Calculated properties

- tetragonal Sr4Bi2Se (space group I4/mmm): r2SCAN0 calculated band gap 1.48 eV
- trigonal Nb4MoSi3C8 (space group P3m1), (0001) biaxial strain, ε = +0.8%: DFT (PBEsol) energy relative to the unstrained cell 1.614 meV/atom, mean in-plane stress, positive in tension 2.800 GPa
- rhombohedral CoNi4 (space group R-3m): SevenNet-l3i5 (machine-learned potential) volume 10.8 Å³ per atom
- trigonal VWS3Se (space group P3m1): r2SCAN+D3(BJ) density 6.199 g/cm³, mean distance to the nearest neighbour 2.402 Å, lattice constant a 3.204 Å, lattice constant c 24.70 Å, mean distance from the V site to its 6 nearest neighbours 2.362 Å